## Ti7Nb3 (space group C2/m, #12), (010) face, 9.2 Å thick
HSE06 results
computed E_gap: 0.00 eV
experimental value: bulk Ti7Nb3 (phase not stated): band gap 0 eV (a metal, no gap)

## TiCoGe (space group P31m), Ru substituting for Ge (next to 3 Co and 6 Ti), 1 in 9
MACE-MPA-0 (machine-learned potential) results
remark: doubtful
substitution energy E_sub: 1.72 eV

## TiIrCuAl (space group F-43m, #216), (110) face, 6.4 Å thick
PBEsol results
WF: 4.38 eV

## Ni6Ge2Si (space group P-62m, #189), (10-10) face, 5.6 Å thick
HSE12s results
WF: 4.75 eV

## K3RbCd2Cl4Br4 (space group Amm2)
HSE06 results
formation energy: -1.63 eV atom⁻¹

## SrHOI (space group P6_3mc, #186)
r2SCAN results
unit cell dimension a: 4.277 angstrom
unit-cell parameter c: 11.51 angstrom

## ScPdGa (space group P-6m2, #187), (11-20) face, 10.9 Å thick
HSE06 results
density of electronic states g(E) within roughly 0.2 eV on either side of the Fermi level: 0.456 states/eV per atom

## Ag4TeO4S (space group P2_13, #198), Cd_Ag defect (3-fold site), 1 in every 16 substituted
AM05 results
remark: doubtful: it includes the strain energy of another functional's geometry
substitution energy E_sub: -0.45 eV

## Ca6Mg2O (space group Fm-3m, #225), Cl_O defect, 1 in every 4 substituted
MACE-MPA-0 (machine-learned potential) results
substitution energy E_sub: 3.11 eV

## Rb2HfClBr5 (space group I4mm, #107), neutral V_Rb defect, 36 atoms per supercell
HSE06 results
remark: doubtful: the cell's symmetry or starting geometry may have kept it from a lower structure
computed HOMO-LUMO gap: 0.000 eV

## V2CuNi (space group C2/m)
PBEsol results
volume per atom: 11.7 Å³/atom

## ScTaAu8 (space group P4/m)
HSE06 results
density of electronic states g(E) within roughly 0.4 eV on either side of the Fermi level: 0.263 states/eV per atom
Hill shear modulus: 47.87 GPa
E_VRH: 130.5 GPa
highest Γ-point phonon frequency of the simulation cell: 224.2 cm⁻¹
Poisson's ratio ν_H in the Hill approximation: 0.364
isotropic aggregate V_P: 3.608 km s⁻¹

## Ag5Cu3 (space group Pmm2, #25)
LDA results
density of electronic states g(E) within roughly 0.4 eV on either side of the Fermi level: 0.275 states/eV per atom

## Ti5Cu2Ni (space group I4/mmm, #139)
PBEsol results
bulk modulus: 142 GPa

## LaCuO3 (space group R-3c), Y substituting for La, 1 in 8
optB88-vdW results
remark: doubtful: it includes the strain energy of another functional's geometry
substitution energy E_sub: 0.22 eV

## BaSbH (space group P1), Ge substituting for Sb (7-fold site), 1 in 12
r2SCAN results
total magnetization of the cell: 1 Bohr magnetons
highest spin moment of any atom: 0.297 Bohr magnetons